At the r2SCAN on r2SCAN+rVV10 geometries level, a surface Ta atom (bonded to 5 N, and to 2 C of the adsorbate; 0.6 Å below the adsorbate-free surface's top heavy atom; one of 2 alike) beside intact adsorbed benzene on bare cubic TaN(100), distorted (coverage 0.65 per nm²) (remark: the thin slab distorts; the surface is metastable, as it has a lower form) shows a ground-state Bader charge of Ta of 1.86 e, a Bader atomic charge q(Ta) in the core-hole final state, hole charge counted of 1.36 e and an initial-state ΔBE(Ta 4f7/2) range across like atoms (max − min) of 0.08 eV.
According to r2SCAN on r2SCAN+rVV10 geometries, a surface Ta atom (bonded to H and 10 Ta; level with the adsorbate-free surface's top heavy atom; one of 4 alike) beside reacted PH3 (split into P (on Ta) and 3 × H (on Ta)) on bare Ta(110) slab (adsorbed at a surface density of 0.81 × 10¹⁴ per cm²) (remark: other products may be lower) has a ground-state Bader charge of Ta of 0.06 e, a Bader atomic charge q(Ta) in the core-hole final state, hole charge counted of -0.64 e and an initial-state ΔBE(Ta 4f7/2) range across like atoms (max − min) of 0.19 eV.
According to r2SCAN, Ta dissolved interstitially in low-k organosilicate glass (SiCOH) with two CH3 groups for every three Si (charge: 0, configurational average over supercells) (remark: the glass is a bond-switching model) has a Ta Bader charge, initial configuration of migration of 2.02 e, an initial-state total magnetic moment for migration of 1 μB, a d_min(Ta–X), X = any atom, migration initial state of 1.78 Å and a network deformation energy of the glass in the initial configuration of the diffusion hop of 11.93 eV.
At the r2SCAN level, an added Ta atom in MoN (space group Pnma) (having taken the site of one Mo, which it pushed off) shows a partial charge on tantalum from Bader analysis of 2.01 e, a Ta site moment, m(Ta) of 0 μB, an Ω_rel of 25.1 Å^3, a nearest Ta–N separation of 2.13 Å and a nearest Ta–Mo separation of 2.70 Å.
At the r2SCAN level, an extra Ta atom in amorphous Ti35Al15N50 (relaxed from the largest voids, mean over sites) (remark: a learned potential made the glass) shows a q_Bader(Ta) at the energy minimum of 1.99 e, an atomic volume of Ta at its relaxed site from Bader analysis of 12.8 Å^3, a local magnetic moment of Ta in the relaxed position of 0 μB and a nearest-neighbour distance from Ta at its equilibrium position of 1.98 Å.